formula & symmetry & system & functional & cell volume per atom [Å3/atom] \\
\hline
Cr₂Nb₁₁O₈ (chromium niobium oxide) & I4/mmm & - & r²SCAN & 13 \\
ordered NiHf₀.₅Zr₀.₅S₃ & P312 & - & r2SCAN+rVV10 & 19 \\
CoSi (cobalt silicide) & P2₁/c & - & r²SCAN & 11 \\
SrMnGeO₅ & C2/m & - & r2SCAN+U & 12 \\
GeSb₂Se₆ & P2₁/m & - & r2SCAN+rVV10 & 27 \\
ZrRuP₂ (zirconium ruthenium phosphide) & Cmcm & - & r2SCAN+rVV10 & 16 \\
Mn3RuGaSb5 & Cmmm & - & r2SCAN+rVV10 & 22 \\
Fe₂Ga₂Te₅ (iron gallium telluride) & P1̄ & - & r2SCAN+rVV10 & 29 \\
CaAlC₂ (calcium aluminum carbide) & P1̄ & - & r2SCAN+rVV10 & 13 \\
Sr-Hf-Zn compound Sr₂HfZn & Pmma & - & r²SCAN & 37 \\
FeCo₂Sn₃As₄ (iron cobalt tin arsenide) & C2/c & spin polarization neglected & r2SCAN+rVV10 & 18 \\
Mn₃TiN₃ (manganese titanium nitride) & P4/nmm & - & r²SCAN & 10 \\